DFT results

| Crystal | Space group | Case | Functional | Average volume per atom [Å³ per atom] |
|---|---|---|---|---|
| Ca2Ir3As4 | #99 | - | r²SCAN | 19.1 |
| LiLuO2 | I41/amd | -0.75% biaxial strain in the (110) plane | AM05 | 11.7 |